With HSE, we obtain for molybdenum atom replacing tungsten next to a missing sulfur atom in a free-standing 2H-WS2 monolayer (remark: a lower bound, as the guest's own compounds aren't counted; not checked against measurements) a formation energy of the neutral defect under W-rich conditions, with μ_Mo referenced to bcc Mo of 1.48 eV and a formation energy of the neutral defect under S-rich conditions, with μ_Mo referenced to bcc Mo of 0.11 eV. Calculations on NH on Se's site in free-standing monolayer InSe with r2SCAN+rVV10 (remark: a lower bound, as the guest's own compounds aren't counted; not checked against measurements) yield a neutral-defect formation energy (indium-rich, N from gaseous N2, H from gaseous H2) of -0.52 eV and a neutral-defect formation energy (selenium-rich, N from gaseous N2, H from gaseous H2) of 0.68 eV. With HSE, we obtain for I-for-S substitution in a freestanding 1T-phase SnS2 monolayer (remark: not checked against measurements) a q = 0 formation energy w.r.t. solid I and α-S of 0.98 eV. With rev-vdW-DF2, we obtain for Sn_Ga defect in a free-standing GaS monolayer (remark: not checked against measurements) a formation energy when neutral (from α-Sn and solid Ga) of 1.82 eV. Calculations on tungsten atom replacing molybdenum next to a missing sulfur atom in a free-standing 2H-MoS2 monolayer with rev-vdW-DF2 (remark: not checked against measurements) yield a formation energy when neutral (from bcc W, bcc Mo and α-S) of 3.01 eV. Calculations on a vacancy of Se beside a vacancy of Se across the layer in free-standing monolayer 2H-MoSe2 with r2SCAN+rVV10 (remark: not checked against measurements) yield a neutral defect formation energy relative to bulk Se of 5.35 eV, a ΔEf, neutral charge state, Mo-rich conditions of 3.31 eV and a ΔEf, neutral charge state, Se-rich conditions of 5.35 eV. Calculations on interstitial Co inside the layer in free-standing monolayer 2H-WSe2 with rev-vdW-DF2 (remark: the same atoms are lower as another defect; not checked against measurements) yield an E_f^0 referenced to hcp cobalt of 3.17 eV. With r2SCAN+rVV10, we obtain for Ti substituting for B in free-standing single-layer h-BN (remark: depends on the cell's size; not checked against measurements) a formation energy when neutral (from hcp Ti and α-B) of 3.47 eV. With rev-vdW-DF2, we obtain for the V_Hf center (V = vanadium) in free-standing monolayer HfS2 (1T polytype) (remark: a lower bound, as the guest's own compounds aren't counted; not checked against measurements) a formation energy of the neutral defect under Hf-rich conditions, with μ_V referenced to bcc V of 2.90 eV and a formation energy of the neutral defect under S-rich conditions, with μ_V referenced to bcc V of -1.82 eV. With r2SCAN+rVV10, we obtain for P-for-Se substitution in a suspended 2H Janus WSSe monolayer (remark: not checked against measurements) a formation energy when neutral (from black P and solid Se) of 1.50 eV. With rev-vdW-DF2, we obtain for Sn_Ga defect in a free-standing GaSe monolayer (remark: not checked against measurements) a formation energy when neutral (from α-Sn and solid Ga) of 1.52 eV. With HSE, we obtain for substrate-free 1L 2H-MoTe2 with one F adatom (remark: not checked against measurements) an E_form (neutral, from F2 gas) of -1.15 eV. With r2SCAN+rVV10, we obtain for a single S atom adsorbed on free-standing puckered GeS monolayer (remark: not checked against measurements) a charge-neutral formation energy, α-S reference of 0.07 eV, a ΔEf, neutral charge state, Ge-rich conditions of 0.39 eV and a ΔEf, neutral charge state, S-rich conditions of 0.07 eV. Calculations on Te on Se's site in free-standing monolayer PdSe2 (pentagonal) with HSE (remark: a hybrid suits the metal reservoir poorly; not checked against measurements) yield an E_f (q = 0) vs. solid Te and solid Se of 0.09 eV. Calculations on a neighbouring pair of Se vacancies in one Se sublayer of free-standing monolayer 1T-SnSe2 with HSE (remark: depends on the cell's size; not checked against measurements) yield a neutral defect formation energy relative to bulk Se of 2.38 eV, a ΔEf, neutral charge state, Sn-rich conditions of 1.16 eV and a ΔEf, neutral charge state, Se-rich conditions of 2.38 eV. With HSE, we obtain for an adatom of Ni on free-standing monolayer phosphorene (remark: a hybrid suits the metal reservoir poorly; not checked against measurements) an uncharged-defect formation energy (μ_Ni from bulk fcc Ni) of 0.68 eV.